DFT results

GaIn3Se2Te2 [#22], at a pressure of 3 GPa
functional: HSEsol
computed band gap Eg: 0.00 eV

CO8Si2Sn [#5], biaxially strained by +3% in the (010) plane, cell otherwise fixed
functional: PBE+D3(BJ)
computed band gap Eg: 2.87 eV